With learned potential, on a structure that it relaxed and DFT didn't, we obtain for the (0001) surface plane of CuPtCo₂ [P3̄m1, No. 164] a MLIP adsorption energy of C (MLIP-relaxed structure, no DFT relaxation) of 3.64 eV, an E_ads of CH₃ (MLIP energy and geometry, no DFT relaxation) of 0.62 eV and a machine-learning force field (MLFF) ΔE_ads(C) − ΔE_ads(CH₃) after MLFF relaxation with no DFT refinement of 3.01 eV.

Calculations on the (001) surface plane of Au₂CoZr₂ [I4/mmm, No. 139] with learned potential, on a structure that it relaxed and DFT didn't yield a MLIP adsorption energy of C (MLIP-relaxed structure, no DFT relaxation) of 2.38 eV, an E_ads of CH₃ (MLIP energy and geometry, no DFT relaxation) of 1.01 eV and a machine-learning force field (MLFF) ΔE_ads(C) − ΔE_ads(CH₃) after MLFF relaxation with no DFT refinement of 1.38 eV.

With learned potential, on a structure that it relaxed and DFT didn't, we obtain for the (010) surface plane of Cr₃GeC [Cmcm, No. 63] a MLIP adsorption energy of C (MLIP-relaxed structure, no DFT relaxation) of 0.62 eV.